derived from AMSET without the carriers' screening of phonons (r²SCAN's bands fitted to HSE06's, with spin-orbit coupling), and from the phonons' Boltzmann equation (r²SCAN) predicts that WMoO6 [Pc] (temperature: 300) has a dimensionless figure of merit at 900 K, optimised over electron concentration, with the phonon thermal conductivity scaled from 300 K of 0.28. derived from AMSET without the carriers' screening of phonons (r²SCAN's bands fitted to HSE06's, with spin-orbit coupling), and from the phonons' Boltzmann equation (r²SCAN) gives aluminum antimonide (AlSb) [P6<sub>3</sub>mc, no. 186] a dimensionless figure of merit at 900 K, optimised over electron concentration, with the phonon thermal conductivity scaled from 300 K of 0.66. derived from AMSET without the carriers' screening of phonons (r²SCAN's bands fitted to HSE06's, with spin-orbit coupling), and from the phonons' Boltzmann equation (r²SCAN) predicts that cobalt antimony sulfide (CoSbS) [Pbca, no. 61] (temperature: 300) has a dimensionless figure of merit at 900 K, optimised over electron concentration, with the phonon thermal conductivity scaled from 300 K of 0.8. derived from AMSET without the carriers' screening of phonons (r²SCAN's bands fitted to HSE06's, with spin-orbit coupling), and from the phonons' Boltzmann equation (r²SCAN) predicts that BeSnAsP [Cc, no. 9] has a dimensionless figure of merit at 900 K, optimised over electron concentration, with the phonon thermal conductivity scaled from 300 K of 0.36. derived from AMSET without the carriers' screening of phonons (r²SCAN's bands fitted to HSE06's, with spin-orbit coupling), and from the phonons' Boltzmann equation (r²SCAN+rVV10) gives Ag<sub>3</sub>Au<sub>3</sub>Ge<sub>10</sub>P<sub>12</sub> [C2, no. 5] a dimensionless figure of merit at 900 K, optimised over electron concentration, with the phonon thermal conductivity scaled from 300 K of 4.20. derived from AMSET without the carriers' screening of phonons (r²SCAN's bands fitted to HSE06's, with spin-orbit coupling), and from the phonons' Boltzmann equation (r²SCAN) predicts that RaLa2ZnTe5 [I4/mcm] (temperature: 300) has a dimensionless figure of merit at 900 K, optimised over electron concentration, with the phonon thermal conductivity scaled from 300 K of 0.75. derived from AMSET without the carriers' screening of phonons (r²SCAN's bands fitted to HSE06's, with spin-orbit coupling), and from the phonons' Boltzmann equation (r²SCAN+rVV10) predicts that Au<sub>3</sub>NbTe<sub>4</sub> [P-43m, no. 215] (temperature: 300) has a dimensionless figure of merit at 900 K, optimised over electron concentration, with the phonon thermal conductivity scaled from 300 K of 2.20. derived from AMSET without the carriers' screening of phonons (r²SCAN's bands fitted to HSE06's, with spin-orbit coupling), and from the phonons' Boltzmann equation (r²SCAN+rVV10) gives Au<sub>3</sub>TaTe<sub>4</sub> [P-43m, no. 215] (temperature: 300) a dimensionless figure of merit at 900 K, optimised over electron concentration, with the phonon thermal conductivity scaled from 300 K of 2.11. derived from AMSET without the carriers' screening of phonons (r²SCAN's bands fitted to HSE06's, with spin-orbit coupling), and from the phonons' Boltzmann equation (r²SCAN+rVV10) gives Cd<sub>5</sub>Se<sub>4</sub>S [P3m1, no. 156] a dimensionless figure of merit at 900 K, optimised over electron concentration, with the phonon thermal conductivity scaled from 300 K of 0.29. derived from AMSET without the carriers' screening of phonons (r²SCAN's bands fitted to HSE06's, with spin-orbit coupling), and from the phonons' Boltzmann equation (r²SCAN+rVV10) gives γ′-vanadium pentoxide [Pnma, no. 62] (temperature: 300) a dimensionless figure of merit at 900 K, optimised over electron concentration, with the phonon thermal conductivity scaled from 300 K of 0.3. derived from AMSET without the carriers' screening of phonons (r²SCAN's bands fitted to HSE06's, with spin-orbit coupling), and from the phonons' Boltzmann equation (r²SCAN) gives molybdenum trioxide (MoO<sub>3</sub>) [Pc, no. 7] (temperature: 300) a dimensionless figure of merit at 900 K, optimised over electron concentration, with the phonon thermal conductivity scaled from 300 K of 0.39. derived from AMSET without the carriers' screening of phonons (r²SCAN's bands fitted to HSE06's, with spin-orbit coupling), and from the phonons' Boltzmann equation (r²SCAN) predicts that wurtzite gallium phosphide (temperature: 300) has a dimensionless figure of merit at 900 K, optimised over electron concentration, with the phonon thermal conductivity scaled from 300 K of 0.37. derived from AMSET without the carriers' screening of phonons (r²SCAN's bands fitted to HSE06's, with spin-orbit coupling), and from the phonons' Boltzmann equation (r²SCAN+rVV10) predicts that Sr3SnI2 [Fddd] has a dimensionless figure of merit at 900 K, optimised over electron concentration, with the phonon thermal conductivity scaled from 300 K of 1.94. derived from AMSET without the carriers' screening of phonons (r²SCAN's bands fitted to HSE06's, with spin-orbit coupling), and from the phonons' Boltzmann equation (r²SCAN) gives Cu<sub>2</sub>CdO<sub>4</sub> [I4<sub>1</sub>/a, no. 88] (temperature: 300) a dimensionless figure of merit at 900 K, optimised over electron concentration, with the phonon thermal conductivity scaled from 300 K of 0.37. derived from AMSET without the carriers' screening of phonons (r²SCAN's bands fitted to HSE06's, with spin-orbit coupling), and from the phonons' Boltzmann equation (r²SCAN) gives ZnSiAsP [I2<sub>1</sub>2<sub>1</sub>2<sub>1</sub>, no. 24] a dimensionless figure of merit at 900 K, optimised over electron concentration, with the phonon thermal conductivity scaled from 300 K of 0.52. derived from AMSET without the carriers' screening of phonons (r²SCAN's bands fitted to HSE06's, with spin-orbit coupling), and from the phonons' Boltzmann equation (r²SCAN) gives CaBi2O6 [P-31m] a dimensionless figure of merit at 900 K, optimised over electron concentration, with the phonon thermal conductivity scaled from 300 K of 0.090. derived from AMSET without the carriers' screening of phonons (r²SCAN's bands fitted to HSE06's, with spin-orbit coupling), and from the phonons' Boltzmann equation (r²SCAN) gives ScSe<sub>2</sub> [C2/m, no. 12] a dimensionless figure of merit at 900 K, optimised over electron concentration, with the phonon thermal conductivity scaled from 300 K of 0.47. derived from AMSET without the carriers' screening of phonons (r²SCAN's bands fitted to HSE06's, with spin-orbit coupling), and from the phonons' Boltzmann equation (r²SCAN) predicts that NaMoO<sub>2</sub> [P-1, no. 2] (temperature: 300) has a dimensionless figure of merit at 900 K, optimised over electron concentration, with the phonon thermal conductivity scaled from 300 K of 0.32. derived from AMSET without the carriers' screening of phonons (r²SCAN's bands fitted to HSE06's, with spin-orbit coupling), and from the phonons' Boltzmann equation (r²SCAN) gives CuScTe<sub>2</sub> [P3m1, no. 156] (temperature: 300) a dimensionless figure of merit at 900 K, optimised over electron concentration, with the phonon thermal conductivity scaled from 300 K of 1.67. derived from AMSET without the carriers' screening of phonons (r²SCAN's bands fitted to HSE06's, with spin-orbit coupling), and from the phonons' Boltzmann equation (r²SCAN) gives chalcopyrite CuBSe<sub>2</sub> (temperature: 300) a dimensionless figure of merit at 900 K, optimised over electron concentration, with the phonon thermal conductivity scaled from 300 K of 0.92. derived from AMSET without the carriers' screening of phonons (r²SCAN's bands fitted to HSE06's, with spin-orbit coupling), and from the phonons' Boltzmann equation (r²SCAN) predicts that scandium oxide (Sc<sub>2</sub>O<sub>3</sub>) [R-3c, no. 167] (temperature: 300) has a dimensionless figure of merit at 900 K, optimised over electron concentration, with the phonon thermal conductivity scaled from 300 K of 0.12. derived from AMSET without the carriers' screening of phonons (r²SCAN's bands fitted to HSE06's, with spin-orbit coupling), and from the phonons' Boltzmann equation (r²SCAN) gives Ba2Pb3O8 [C2/m] (temperature: 300) a dimensionless figure of merit at 900 K, optimised over electron concentration, with the phonon thermal conductivity scaled from 300 K of 0.12. derived from AMSET without the carriers' screening of phonons (r²SCAN's bands fitted to HSE06's, with spin-orbit coupling), and from the phonons' Boltzmann equation (r²SCAN+rVV10) predicts that ZrSn2Se4 [Pbam] (temperature: 300) has a dimensionless figure of merit at 900 K, optimised over electron concentration, with the phonon thermal conductivity scaled from 300 K of 1.69. derived from AMSET without the carriers' screening of phonons (r²SCAN's bands fitted to HSE06's, with spin-orbit coupling), and from the phonons' Boltzmann equation (r²SCAN+rVV10) gives Ba<sub>2</sub>CdAsP [Cmc2<sub>1</sub>, no. 36] a dimensionless figure of merit at 900 K, optimised over electron concentration, with the phonon thermal conductivity scaled from 300 K of 0.48. derived from AMSET without the carriers' screening of phonons (r²SCAN's bands fitted to HSE06's, with spin-orbit coupling), and from the phonons' Boltzmann equation (r²SCAN+rVV10) gives Ag3TaTe4 [P-43m] (temperature: 900, bands: hse06, carriers: electrons, doping: 19) a dimensionless figure of merit at 900 K, optimised over electron concentration, with the phonon thermal conductivity scaled from 300 K of 1.50. derived from AMSET without the carriers' screening of phonons (r²SCAN's bands fitted to HSE06's, with spin-orbit coupling), and from the phonons' Boltzmann equation (r²SCAN) predicts that LiMoO<sub>2</sub> [P-1, no. 2] (temperature: 300) has a dimensionless figure of merit at 900 K, optimised over electron concentration, with the phonon thermal conductivity scaled from 300 K of 0.56. derived from AMSET without the carriers' screening of phonons (r²SCAN's bands fitted to HSE06's, with spin-orbit coupling), and from the phonons' Boltzmann equation (r²SCAN) predicts that Lu2Mo4O15 [P21/c] has a dimensionless figure of merit at 900 K, optimised over electron concentration, with the phonon thermal conductivity scaled from 300 K of 0.020. derived from AMSET without the carriers' screening of phonons (r²SCAN's bands fitted to HSE06's, with spin-orbit coupling), and from the phonons' Boltzmann equation (r²SCAN+rVV10) gives magnesium telluride (MgTe) [P6<sub>3</sub>/mmc, no. 194] (temperature: 900, bands: hse06, carriers: electrons, doping: 19) a dimensionless figure of merit at 900 K, optimised over electron concentration, with the phonon thermal conductivity scaled from 300 K of 0.81. derived from AMSET without the carriers' screening of phonons (r²SCAN's bands fitted to HSE06's, with spin-orbit coupling), and from the phonons' Boltzmann equation (r²SCAN) gives HgZnSe<sub>2</sub> [I-42d, no. 122] a dimensionless figure of merit at 900 K, optimised over electron concentration, with the phonon thermal conductivity scaled from 300 K of 0.73. derived from AMSET without the carriers' screening of phonons (r²SCAN's bands fitted to HSE06's, with spin-orbit coupling), and from the phonons' Boltzmann equation (r²SCAN) predicts that barium arsenate (Ba<sub>3</sub>(AsO<sub>4</sub>)<sub>2</sub>) [R-3m, no. 166] (temperature: 300) has a dimensionless figure of merit at 900 K, optimised over electron concentration, with the phonon thermal conductivity scaled from 300 K of 0.2.